Computed values

one Cl atom on free-standing single-layer 1H-WSe2 with an opposite-face Se divacancy of minimal separation / HSE06-D3(BJ) on r²SCAN+rVV10 geometries (remark: r2SCAN+rVV10 missed the one such barrier measured; bonds of the sheet break open; partly strain, at r2SCAN+rVV10's lattice constant) / penetration barrier through the sheet from the landing site 3.16 eV / transition-state energy for permeation relative to the free atom -0.42 eV / energy at the through-sheet transition state with respect to half a Cl2 molecule 0.90 eV / energy at the transition state for passing through, with respect to adsorption on the pristine sheet 0.51 eV
single In atom on free-standing monolayer 1H-MoS2 doped with O at both S sites of one column / r²SCAN+rVV10 (remark: not checked against measurements) / penetration barrier through the sheet from the landing site 6.62 eV